| Formula | Case | Theory | Remark | Fermi level above the amorphous InGaZnO4 VBM at which charge states 0 and -1 have equal formation energy [eV] |
|---|---|---|---|---|
| Zn on Si's site near the interface of amorphous SiO2 on amorphous InGaZnO4 (model 2) | 5.7 Å into the amorphous SiO2 from interface 2, at a site bonded to 4 O | HISS | one site in one model; involves a charge at which the stack's own anions bond to each other; not converged with the cell's size; the same calculation in HSE06 missed its lab check | 2.62 |